DFT results

- rutile SnO2 in P42/mnm, No. 136, cadmium atom occupying a tin lattice site, charge -1, spin 1/2, about C2h symmetry, nucleus: Sn with 6 O at 2.04 to 2.07 Å, 2.04 Å from the atom with the most spin, mean of 2 alike: PBEsol on HSE06 geometries (remark: the isotropic part lacks core polarization) isotropic ¹¹⁹Sn hyperfine coupling constant A_iso 82.9 MHz, ¹¹⁹Sn dipolar hyperfine coupling T (A∥ = a_iso + 2T) -2.89 MHz
- baddeleyite-type HfO2, sulfur atom occupying an oxygen lattice site adjacent to a tin atom occupying a hafnium lattice site, charge +1, spin 1/2, on the O site with 3 Hf at a mean 2.08 Å, about C1 symmetry, nucleus: Sn with 5 O at 2.01 to 2.22 Å and 1 S at 2.33 Å, part of the defect, 2.33 Å from the atom with the most spin: r²SCAN on HSE06 geometries (remark: this charge is never the stable one; the isotropic part lacks core polarization) isotropic ¹¹⁹Sn hyperfine coupling constant A_iso 11.0 MHz, ¹¹⁹Sn dipolar hyperfine coupling T (A∥ = a_iso + 2T) -9.38 MHz